Computed values

When Sn₂ZnMg₃O₈ (space group R3̄m) is calculated with PBE, the calculated band-gap energy is 1.24 eV.
We ran HSE06@PBE on RePb₂NaO₆ (space group Fm3̄m) and found that its calculated band-gap energy is 2.98 eV.